compound	space group	system	expt.	functional	remark	result
Ga<sub>2</sub>TeS	P-6m2, hexagonal	at a (0001) biaxial strain of +1.5%, indices referred to the ordered structure's axes	-	PBE+D3(BJ)	-	a-axis lattice constant 3.907 Å; c 15.84 Å
NaMgAs	P4/nmm	(100) surface, 10.9 Å film	-	HSE06@PBE	-	calculated minimum vertical band gap 1.471 eV
HfSSe	P3m1	neutral Se interstitial, under +1.5% of biaxial strain in the (0001) plane, 27-atom cell	-	HSEsol	-	calculated largest energy gap near the Fermi level 1.418 eV; calculated energy of the lowest unoccupied state relative to the highest occupied state 1.418 eV
GaAl<sub>4</sub>P<sub>5</sub>	Cm, monoclinic	aluminum-site germanium (Ge<sub>Al</sub>) (site 1 of 2), substitution level 1/12	-	r2SCAN meta-GGA	-	calculated largest energy gap near the Fermi level 1.838 eV; calculated energy of the lowest unoccupied state relative to the highest occupied state 0.000 eV
rock-salt TiC	Fm-3m, cubic	titanium-site tantalum (Ta<sub>Ti</sub>), substitution level 1/16	-	r2SCAN meta-GGA	-	near-Fermi-level density of states (DOS, window half-width ≈ 0.4 eV) 0.149 states/eV per atom
In2AlPSb2	Imm2	(010) surface, 11.0 Å film	-	HSE06 hybrid DFT	doubtful: the step to a band edge, which was taken from another method's bands, may not hold here	calculated bandgap energy 0.89 eV
Ca<sub>2</sub>SnO<sub>4</sub>(010) surface	Pbam, orthorhombic	9.7 Å thick film	-	PBE+rVV10L	-	IP 5.19 eV
LaB<sub>6</sub>	Pm-3m, cubic	neutral oxygen interstitial (O<sub>i</sub>), cell size N<sub>atoms</sub> = 28	-	DFT (PBEsol)	-	near-Fermi-level density of states (DOS, window half-width ≈ 0.4 eV) 0.141 states/eV per atom
Ge3SiO8	Cmmm	In substituting for Si, 1 in 4	-	DFT (PBE)	-	substitution energy 5.56 eV
CuPt-ordered InGaP<sub>2</sub>(11-20) surface	R3m, rhombohedral	6.0 Å thick film	-	r2SCAN meta-GGA	-	CBM depth below vacuum 4.71 eV
β-Si<sub>3</sub>N<sub>4</sub>(0001) surface	-	5.9 Å thick film	bulk Si3N4 (amorphous): band gap = 5.0 eV (298 K)	PBE0@PBE	-	calculated bandgap energy 4.37 eV
GeSn<sub>4</sub>SiN<sub>8</sub>	Pm, monoclinic	-	-	PET-OMat-S (machine-learned potential)	-	aggregate compressional wave velocity V<sub>P</sub> 5.802 km s⁻¹; transverse elastic wave velocity in the polycrystal 2.711 km s⁻¹; Debye temperature Θ<sub>D</sub> from the average sound velocity 366.9 K